Simulation summary

Task: estimate the ωB97M-V with measured sublimation enthalpies result for the reaction Co(tmeda)Cl2(g) + H2O(g) → Co(s) + tmeda(g) + 1/2 O2(g) + 2 HCl(g) (tmeda: tetramethylethylenediamine) (remark: this method missed its lab check).
Answer: reaction enthalpy at 298 K 3.79 eV

Task: estimate the ωB97M(2) with measured sublimation enthalpies and rev-vdW-DF2's formation energy of the solid result for the reaction 7 AlH3(N(CH3)3)(g) + 3 [CuCl]3(g) → Cu9Al4(s) + 3 AlCl3(g) + 7 N(CH3)3(g) + 21/2 H2(g) (remark: the same calculation in ωB97M-V missed its lab check).
Answer: reaction enthalpy at 298 K -9.85 eV

Task: estimate the ωB97M(2) with measured sublimation enthalpies and rev-vdW-DF2's formation energy of the solid result for the reaction Sc(Me-amd)Cp2(g) + 4 Al(CH3)3(g) → Al3Sc(s) + AlCp(g) + 19/2 C2H4(g) + 2 HCN(g) + 5 H2(g) (Me-amd: N,N'-dimethylacetamidinate) (remark: the same calculation in ωB97M-V missed its lab check).
Answer: reaction enthalpy at 298 K 12.51 eV

Q: What does ωB97M(2) with measured sublimation enthalpies give for the reaction 1/2 [Cu(Me-amd)]2(g) + [Al(CH3)2Cl]2(g) → Cu(s) + Al(Me-amd)Cl2(g) + Al(CH3)3(g) + CH3(g) (Me-amd: N,N'-dimethylacetamidinate) (remark: the same calculation in ωB97M-V missed its lab check)?
A: The reaction enthalpy at 298 K is 1.42 eV.

Q: What does ωB97M(2) with measured sublimation enthalpies give for W(s) formation from W(CH3)6(g) and 12 N2O(g) with 6 CO2(g), 9 H2(g) and 12 N2(g) as by-products (remark: the same calculation in ωB97M-V missed its lab check)?
A: The reaction enthalpy at 298 K is -36.89 eV.

Q: What does ωB97M-V with measured sublimation enthalpies and rev-vdW-DF2's formation energy of the solid give for 5 Mo(CO)6 (g) + 3 SiH3N(CH3)2 (g) → Mo5Si3 (s) + 3 CH3NCH2 (g) + 30 CO (g) + 6 H2 (g) (remark: this method missed its lab check)?
A: The reaction enthalpy at 298 K is 11.53 eV.

Task: estimate the ωB97M(2) with measured sublimation enthalpies and rev-vdW-DF2's formation energy of the solid result for the reaction MoO2Br2(g) + 5 Si2Cl6(g) + 2 H2(g) → MoSi2(s) + 1/2 SiBr4(g) + 15/2 SiCl4(g) + 2 H2O(g) (remark: the same calculation in ωB97M-V missed its lab check).
Answer: reaction enthalpy at 298 K -3.96 eV

Q: What does ωB97M-V with measured sublimation enthalpies give for the reaction Ru(dmpd)2(g) + 11 O2(g) → Ru(s) + 8 CO2(g) + 6 CO(g) + 11 H2(g) (dmpd: 2,4-dimethylpentadienyl) (remark: this method missed its lab check)?
A: The reaction enthalpy at 298 K is -40.02 eV.

Q: What does ωB97M-V with measured sublimation enthalpies give for the reaction Pt(MeCp)(CH3)3(g) + 3/8 CH3OH(g) → Pt(s) + cyclo[C(CH2)CHCHCHCH](g) + 3/2 C2H2(g) + 3/8 CO(g) + 17/4 H2(g) (remark: this method missed its lab check)?
A: The reaction enthalpy at 298 K is 4.14 eV.

Q: What does CCSD(T) with measured sublimation enthalpies give for the reaction Ir(cod)Cp(g) + 69/4 O2(g) → Ir(s) + 13 CO2(g) + 17/2 H2O(g) (cod: 1,5-cyclooctadiene)?
A: The reaction enthalpy at 298 K is -76.01 eV.

Q: What does CCSD(T) with measured sublimation enthalpies and rev-vdW-DF2's formation energy of the solid give for the reaction ScCp3(g) + SiHCl3(g) + 5/2 H2(g) → ScSi(s) + 3 CpH(g) + 3 HCl(g)?
A: The reaction enthalpy at 298 K is 4.03 eV.

Task: estimate the CCSD(T) with measured sublimation enthalpies and rev-vdW-DF2's formation energy of the solid result for the reaction Cu(hfac)(vtms)(g) + 2 Al(CH3CH(CH2)CH3)3(g) → CuAl2(s) + vtms(g) + 3/5 CF2CCHCCF(g) + 11/10 CH3CH(CH3)CH3(g) + 49/10 CH3C(CH2)CH3(g) + 2 CO(g) + 21/5 HF(g) (hfac: hexafluoroacetylacetonate, vtms: vinyltrimethylsilane, SiC5H12).
Answer: reaction enthalpy at 298 K 4.40 eV

Task: estimate the CCSD(T) with measured sublimation enthalpies and rev-vdW-DF2's formation energy of the solid result for the reaction 1/2 [Cu(Me-amd)]2(g) + 2 [AlH(CH3)2]2(g) → CuAl(s) + Al(Me-amd)(CH3)2(g) + 2 Al(CH3)3(g) + 2 H2(g) (Me-amd: N,N'-dimethylacetamidinate).
Answer: reaction enthalpy at 298 K -0.81 eV

Q: What does ωB97M(2) with measured sublimation enthalpies give for the reaction Ni(CH2CHCH2)Cp(g) + 16 N2O(g) → Ni(s) + 8 CO2(g) + 5 H2(g) + 16 N2(g) (remark: the same calculation in ωB97M-V missed its lab check)?
A: The reaction enthalpy at 298 K is -47.37 eV.

Task: estimate the ωB97M(2) with measured sublimation enthalpies result for the reaction Rh(hfac)(CO)2(g) + 10 H2O(g) → Rh(s) + 7 CO2(g) + 15/2 H2(g) + 6 HF(g) (hfac: hexafluoroacetylacetonate) (remark: the same calculation in ωB97M-V missed its lab check).
Answer: reaction enthalpy at 298 K -0.89 eV

Q: What does ωB97M(2) with measured sublimation enthalpies give for Mo(s) formation from Mo(CO)6(g) and 3 H2O(g) with 3 CO2(g), 3 CO(g) and 3 H2(g) as by-products (remark: the same calculation in ωB97M-V missed its lab check)?
A: The reaction enthalpy at 298 K is 1.71 eV.